DFT results

Within DFT-r2SCAN, WMgYLiN4 [#82] is found to have a largest squared coupling factor of the longitudinal thickness mode of 5.0 %, a highest longitudinal piezoelectric charge constant of 22.5 pC/N, a largest e_33 over all crystal orientations of 1.08 C m⁻², a maximum effective transverse piezoelectric coefficient e31,f of 2.90 C m⁻², a maximum piezoelectric voltage constant g_33 of 108.3 mV m/N and a max. harvester FoM e31,f²/ε of 47.0 GPa.